DFT results

With r2SCAN meta-GGA, we obtain for a Ge dangling bond (backed by two Ge and one Si) with added OH near the interface of SiO2 on relaxed Si0.25Ge0.75(001) (0.5 Å into the Si0.25Ge0.75 from interface 2) (remark: one site in one model; shallow levels aren't counted; a lower structure may be missing) a thermodynamically stable charge state for all Fermi levels in the Si0.25Ge0.75 gap of 0.00 e.